r²SCAN predicts that BaSb₂B₂O₇ (R32) has a calculated min. direct gap of 3.485 eV.
PBEsol+SOC predicts that Co₂PtNi₂ (C2/m) has a magnetization M of 1.0 μ_B/atom.
GGA-PBEsol predicts that AgTlGeF₆ (P312) (-1.5% biaxial strain in the (0001) plane) has an elastic strain energy of 1.703 meV/atom and an avg. in-plane stress (+ = tension) of -1.008 GPa.
HSE06+BSE gives r-boron nitride (at 3 GPa) a lowest direct exciton binding energy of 0.756 eV, a spectral position of the lowest-energy bright exciton of 5.294 eV and a RI at 589 nm (incl. excitons) of 2.235. In experiments on BN (hBN, P63/mmc) at ambient pressure, the exciton binding energy is 149 meV, or 0.149 eV (single crystal, optical absorption and cathodoluminescence). In experiments on BN (phase not stated) at ambient pressure, the refractive index is 2.117 (at 589 nm, 4-coordinate polymorph).
PET-OMat-S (machine-learned potential) predicts that GaAl₄N₅ (Immm) (at 9 GPa) has a volume per atom of 8 Å³ per atom.
PET-OMat-S (machine-learned potential) predicts that Pd₅Sn (C2/m) (+1.5% biaxial strain in the (010) plane) has an elastic strain energy of 2.685 meV/atom and an avg. in-plane stress (+ = tension) of 1.731 GPa.
GGA-PBEsol gives CdSrICl₃ (R3m) a θD^el of 113.2 K.
WC predicts that HgZn₂S₂Te (P3m1) has a volume per atom of 24 Å³ per atom.